Calculations on Sc2CuSi3 in Fmmm with DFT-r2SCAN yield a shear modulus of 73.9 GPa, a Young's modulus of 182 GPa, a Poisson ratio of 0.23, a density of 4.00 g/cm³, a hydrostatic bulk modulus of 105 GPa and a universal anisotropy index of 0.30. With DFT-r2SCAN, we obtain for Hf3TaRu2 in P4/mmm a shear modulus of 92.1 GPa, a Young's modulus of 236 GPa, a Poisson ratio of 0.28, a density of 14.2 g/cm³, a hydrostatic bulk modulus of 181 GPa and a universal anisotropy index of 0.12. Experiment gives K2Ag2GeSe4 (orthorhombic) a density of 4.56 g/cm³ (X-ray density). With r2SCAN+rVV10, we obtain for K2Ag2GeSe4 in Fddd a shear modulus of 11.3 GPa, a Young's modulus of 29.8 GPa, a Poisson ratio of 0.32, a density of 4.63 g/cm³, a hydrostatic bulk modulus of 26.9 GPa and a universal anisotropy index of 0.44. With r2SCAN+rVV10, we obtain for Zn(O2)F2 in P2/c a shear modulus of 11.6 GPa, a Young's modulus of 30.3 GPa, a Poisson ratio of 0.30, a density of 3.36 g/cm³, a hydrostatic bulk modulus of 19.8 GPa and a universal anisotropy index of 7.2. Calculations on Ti4Co5Zn in P4/mmm with DFT-r2SCAN yield a shear modulus of 91.3 GPa, a Young's modulus of 230 GPa, a Poisson ratio of 0.26, a density of 7.06 g/cm³, a hydrostatic bulk modulus of 157 GPa and a universal anisotropy index of 0.07. Calculations on SrZnOS (strontium zinc oxysulfide) in Cmc2_1 with DFT-r2SCAN yield a shear modulus of 33.0 GPa, a Young's modulus of 84.8 GPa, a Poisson ratio of 0.29, a density of 4.28 g/cm³, a hydrostatic bulk modulus of 65.6 GPa and a universal anisotropy index of 0.67. With DFT-r2SCAN, we obtain for YSc4O in Cmcm a shear modulus of 42.6 GPa, a Young's modulus of 106 GPa, a Poisson ratio of 0.24, a density of 3.75 g/cm³, a hydrostatic bulk modulus of 65.2 GPa and a universal anisotropy index of 0.76. With DFT-r2SCAN, we obtain for BaAg2GaF8 in P-1 a shear modulus of 13.4 GPa, a Young's modulus of 36.5 GPa, a Poisson ratio of 0.36, a density of 5.30 g/cm³, a hydrostatic bulk modulus of 38.5 GPa and a universal anisotropy index of 6.8. With DFT-r2SCAN, we obtain for Hf3Co2Cu in P4/mmm a shear modulus of 71.9 GPa, a Young's modulus of 185 GPa, a Poisson ratio of 0.29, a density of 12.3 g/cm³, a hydrostatic bulk modulus of 145 GPa and a universal anisotropy index of 0.05. With DFT-r2SCAN, we obtain for TaNi6Zn in P4/mmm a shear modulus of 98.4 GPa, a Young's modulus of 257 GPa, a Poisson ratio of 0.30, a density of 10.8 g/cm³, a hydrostatic bulk modulus of 218 GPa and a universal anisotropy index of 0.96. Calculations on CrTiF6 in P-1 with r2SCAN+U yield a shear modulus of 36.4 GPa, a Young's modulus of 79.1 GPa, a Poisson ratio of 0.09, a density of 3.55 g/cm³, a hydrostatic bulk modulus of 26.0 GPa and a universal anisotropy index of 4.0. Calculations on AuTaS2 in P-6m2 with DFT-r2SCAN yield a shear modulus of 51.4 GPa, a Young's modulus of 135 GPa, a Poisson ratio of 0.31, a density of 9.88 g/cm³, a hydrostatic bulk modulus of 111 GPa and a universal anisotropy index of 2.0.